orthorhombic Sn₂Ca₃O₇ (Cmcm, orthorhombic) by r2SCAN => electron effective mass along the c axis 0.37 m_e, electron effective mass along b 0.44 m_e, electron mass parallel to the a-axis 0.58 m_e
monoclinic Pt₃FeKO₈ (Cm, monoclinic) by r2SCAN => electron effective mass m_e* at 19° from a 6.9 m_e, electron effective mass m_e* at 19° from the (001) normal 12 m_e, electron effective mass along b 13 m_e
orthorhombic Ta₃Pr₂O₈Se₂ (Pnnm, orthorhombic) by r2SCAN => electron effective mass along the c axis 2.1 m_e, electron mass parallel to the a-axis 2.6 m_e, electron effective mass along b 29 m_e
Dion–Jacobson Nb₃Ca₂RbO₁₀ by r2SCAN => m_n* parallel to the (001) plane 0.31 m_e
tetragonal Ta₄MnBa₃O₁₅ (P4/mbm, tetragonal) by r²SCAN+U => electron effective mass along the c axis 0.21 m_e
triclinic V₂Al₂Rb₂O₉ (P1̄, triclinic) by r2SCAN => electron effective mass m_e* at 2° from a 2.8 m_e, electron effective mass m_e* at 20° from the (001) normal 36 m_e
triclinic C₂₄H₂₃NO₅S (P1, triclinic) by r²SCAN+rVV10 => electron effective mass along a direction 2° from [001] 2.6 m_e, m_n* at 2° to the bc-plane normal 28 m_e
Rb2DyHoTe4 (P2/m) by r²SCAN+rVV10 => electron effective mass along b 0.41 m_e, electron effective mass m_e* at 2° from a 0.42 m_e, electron effective mass m_e* at 2° from the (001) normal 0.71 m_e
C10H4O2S4 (P-1) by r²SCAN+rVV10 => effective mass m_n* for electrons 17° away from [110] 2.5 m_e, electron effective mass along a direction 16° from [001] 3.7 m_e, effective mass m_n* for electrons 15° away from [11̄0] 5.0 m_e
rhombohedral HgAs (R3̄m, rhombohedral) by r²SCAN+rVV10 => m_n* parallel to the (001) plane 0.17 m_e, electron effective mass along the c axis 0.26 m_e
La2CdB10O19 (C2) by r2SCAN => electron effective mass m_e* at 19° from a 40 m_e
Ba2V3F12 (P-1) by r²SCAN+U => effective mass m_n* for electrons 2° away from [11̄1] 12 m_e
orthorhombic La₄As₂O₃S₆ (Iba2, orthorhombic) by r2SCAN => electron mass parallel to the a-axis 0.72 m_e, electron effective mass along the c axis 0.79 m_e, electron effective mass along b 2.3 m_e
tetragonal Mg₂NaRbAs₂ (P4mm, tetragonal) by r²SCAN+rVV10 => m_n* parallel to the (001) plane 0.16 m_e, electron effective mass along the c axis 0.22 m_e
C6H16O4SSn (P-1) by r²SCAN+rVV10 => m_n* at 12° to the bc-plane normal 0.76 m_e, effective mass m_n* for electrons 17° away from [011] 0.99 m_e, effective mass m_n* for electrons 14° away from [011̄] 1.0 m_e
tetragonal Hg₆Cs₂S₇ (P4₂nm, tetragonal) by r²SCAN+rVV10 => m_n* parallel to the (001) plane 0.22 m_e, electron effective mass along the c axis 0.17 m_e
C4H6O2N2 (Pc) by r²SCAN+rVV10 => electron effective mass along b 2.4 m_e, effective mass m_n* for electrons 11° away from [101] 3.9 m_e, effective mass m_n* for electrons 7° away from [101̄] 5.6 m_e
triclinic BaAuHF₆ (P1̄, triclinic) by r2SCAN => effective mass m_n* for electrons 11° away from [110] 3.1 m_e, effective mass m_n* for electrons 10° away from [101] 3.5 m_e
orthorhombic SiO₂ (Ima2, orthorhombic) by r2SCAN => electron effective mass along the c axis 0.59 m_e, electron mass parallel to the a-axis 0.62 m_e, electron effective mass along b 0.63 m_e [experiment: SiO2 (amorphous): electron mass 0.5 m_e (film, tunnelling effective mass, thermally grown thin oxide, Fowler-Nordheim tunnelling)]
monoclinic AlCaCl₅ (C2/c, monoclinic) by r²SCAN+rVV10 => electron effective mass along b 0.50 m_e, electron effective mass perpendicular to the bc plane 0.50 m_e, electron effective mass along the c axis 0.62 m_e
tetragonal ScBa₂HO₃ (I4mm, tetragonal) by r2SCAN => m_n* parallel to the (001) plane 0.71 m_e, electron effective mass along the c axis 0.73 m_e
rhombohedral HgPb₄F₁₀ (R3̄m, rhombohedral) by r2SCAN => m_n* parallel to the (001) plane 1.0 m_e
KSrZnF6 (Imma) by r2SCAN => electron effective mass along the c axis 5.4 m_e, electron effective mass along b 23 m_e
CaBeSiO4 (Cm) by r2SCAN => electron effective mass m_e* at 7° from the (001) normal 0.53 m_e, electron effective mass along b 0.55 m_e, electron effective mass m_e* at 7° from a 0.60 m_e